First-principles data

Compound; Symmetry; Case; Method; Energy relative to the unstrained cell [meV/atom]; Mean in-plane stress, positive in tension [GPa]
orthorhombic Pb3HfNb2O9; Cmmm; biaxially strained by +1% in the (001) plane; PET-OMat-S (machine-learned potential); 2.894; 3.215
orthorhombic Sb2Se3; Pnma; -2.25% (100) biaxial strain, out-of-plane dimension fixed; rev-vdW-DF2; 8.897; -2.383